Simulation summary

Pt5Ru3(110) surface (P4/mmm), 3.8 Å thick film | DFT (r2SCAN) | work function 5.6 eV
Pt2Co(110) surface (I4_1/amd), 6.7 Å thick film | PET-OMat-S (machine-learned potential) | surface energy 2.2 J/m²
InPd2Sr5 (Fmmm), substitutional La impurity at the Sr site (3-fold site), 1-in-20 replacement | DFT (r2SCAN) | substitution energy -0.1 eV
Zn2MgO3 (P-3m1), neutral Zn vacancy, supercell size: 24 atoms | DFT (r2SCAN) | mean outward shift of the defect site's first shell of neighbours 0.118 Å | largest shift of a host atom 0.138 Å
CsAgTeCl6 (P312) | DFT-PBEsol | volume 35 Å³ per atom
BiLuO3(11-20) surface (R3c), 5.9 Å thick film | r²SCAN+D4 | ionization energy 5.4 eV
NiTe2V2O10 (P-1), neutral O vacancy (next to 1 Te and 2 V), 30-atom cell, μi = μi(pure element) | DFT-PBEsol | formation energy 3.1 eV
PtLa2Ba (R-3m) | DFT-PBEsol | density of states within about 0.4 eV of the Fermi level 1.398 states/eV per atom